Computed values

| Formula | Space group | System | Functional | Calculated band-gap energy [eV] |
|---|---|---|---|---|
| intermetallic HfZrHgIn | I4/mmm | at 15 GPa | HSE06 | 0.00 |
| hafnium lead oxide (HfPbO4) | I41md | - | SCAN+rVV10 | 1.17 |